optB88-vdW//rev-vdW-DF2 run on dinickel silicide (Ni2Si) (Pnma), (102) facet, outer planes as cut: Ni/Ni2/Ni/Ni at depths of 0.0/0.5/0.7/0.8 Å, axes: 5.0 × 3.7 × 7.0 Å (remark: not checked against measurements) finished: electron work function = 4.9 eV; vs experimental value: Ni2Si (Pnma): work function = 4.9 eV